Compound	Space group	System	Method	Result
Na2BaAl4Si4O16	Iba2	at 600 K	DFT (r2SCAN)	50% thermal conductivity accumulation frequency 54 cm⁻¹; 90% thermal conductivity accumulation frequency 379 cm⁻¹
MgInAlF<sub>6</sub> (magnesium indium aluminum fluoride)	P312	-	DFT (r2SCAN)	dE_g/dT due to thermal expansion at 300 K 0.12 meV/K; thermal-expansion term of the zero-point band-gap renormalisation 29 meV; lattice-expansion term of the band-gap renormalisation at 300 K 54 meV